Computed values

Q: What does HISS give for oxygen vacancy with 2 incorporated fluorine atoms near the interface of amorphous SiO2 on amorphous InGaZnO4 (distance from interface 1 into the amorphous SiO2: 5.6 Å) (remark: one site in one model; not checked against measurements)?
A: The passivation reaction energy referenced to F2 molecules, with the Fermi level at mid-gap of amorphous InGaZnO4 (negative = exothermic) is -4.48 eV and the energy change on passivating with 2 HF and liberating H2 (negative if exothermic), EF at mid-gap of amorphous InGaZnO4 is 1.60 eV.

Q: What does HISS give for a Si dangling bond (backed by three Si, a centre of the Pb family) with added F near the interface of SiO2 on Si(110) (0.8 Å into the Si from interface 2) (remark: one site in one model; the site was built around H, so may be tight; a lower structure may be missing; not checked against measurements)?
A: The passivation reaction energy referenced to molecular F2 (EF at Si mid-gap, negative = exothermic) is -4.82 eV and the energy of passivation by HF with elimination of 1/2 H2 (EF midway between the Si VBM and CBM, negative if exothermic) is -1.78 eV.

Q: What does r²SCAN give for C on O's site with added F near the interface of amorphous Al2O3 on amorphous InGaZnO4 (2.8 Å into the amorphous InGaZnO4 from interface 1) (remark: one site in one model; includes a wider rearrangement of the stack; an unsure charge correction; not checked against measurements)?
A: The passivation reaction energy referenced to F2 molecules, with the Fermi level at mid-gap of amorphous InGaZnO4 (negative = exothermic) is -3.52 eV and the ΔE of the reaction defect + HF → passivated defect + 1/2 H2 at EF = midgap of amorphous InGaZnO4 (ΔE < 0 exothermic) is -0.70 eV.